First-principles data

formula & case & theory & bonded C–H distance [Å] & length of the C–C bond [Å] & height relative to the topmost heavy atom of the surface before adsorption [Å] \\
\hline
ruthenium (0001) bearing a complete H adlayer in the fcc positions & C atom (in a molecule with no bond to the surface; bonded to 2 H and 2 C; one of 2 alike) of intact adsorbed trimethyl(pyrrolidino)silane, coverage 0.99 × 10¹⁴ cm⁻² & r2SCAN+rVV10 & 1.09 & 1.53 & 3.8 \\